At the HSE06 ΔSCF on r2SCAN+rVV10 geometries level, a surface Hf atom (bonded to 6 O, and to O of the adsorbate; 1.3 Å below the adsorbate-free surface's top heavy atom) beside reacted SiMe3(OH) (split into C3H9OSi (on Hf) and H (on O)) on bare m-HfO2(-111) surface (coverage 0.76 per nm²) (remark: its lab check passed, but had no case like this; its calibration, in a metal, may not carry over; other products may be lower; less sure for a transition metal in a compound) shows a Hf 4f7/2 BE (vs. E_vac of the adsorbate-free surface, one-point calibration to experiment) of 21.27 eV.